Computed values

## reaction Ni(cyclo[CCHCHCHCH])(Cp)* → Ni(Cp)* + cyclo[CCHCHCHCH]* on Al-terminated Ni2Al3(10-11)
rev-vdW-DF2 results
remark: the barrier may be too low, as DFT didn't follow the whole path
TS Ni···C distance (bond cleavage): 2.75 Å
TS imaginary mode frequency with a frozen slab (absolute value): 58 1/cm
net atomic Bader charges summed over the adsorbate in the transition state: -3.47 e
zero-point energy contribution to the forward activation barrier: -0.04 eV